Computed values

[r2SCAN meta-GGA] Nb4SnAuC2 (space group C2/m, no. 12): calculated band gap Eg = 0.00 eV
[HSE06 hybrid DFT] Ti2V2W3 (space group R-3m), (10-11) surface, 3.7 Å film: calculated band gap Eg = 0.00 eV
[r2SCANh] SrGa2O4 (space group Fd-3m, no. 227): calculated band gap Eg = 3.62 eV; vs experimental value: SrGa2O4 (phase not stated): optical gap 4.7 eV (optical absorption)
[r2SCAN meta-GGA] NbMnAs (10-10) surface (space group P-62m, no. 189), 16.7 Å film (remark: not the ground state): calculated band gap Eg = 0.00 eV